| crystal | system | theory | remark | defect transition level (+2/0) above E_V of Si0.5Ge0.5 [eV] |
|---|---|---|---|---|
| regular Si-Si bond with added H and OH near the interface of SiO2 on Si0.5Ge0.5(001) strained to Si | at a depth of 1.6 Å in the Si0.5Ge0.5 from interface 1 | TASK | one site in one model; one charge is only metastable; a lower structure may be missing; its depth differs with its charge; the same calculation in HSE06 missed its lab check | -0.79 |